formula & space group & functional & remark & enthalpy of mixing ΔH_mix from the R-3m end members YCuO2 and GaCuO2 [meV per atom] \\
\hline
Y2GaCu3O6 & C2/m & r²SCAN & doubtful: the cell and its end members may not have kept one structure & 58.05 \\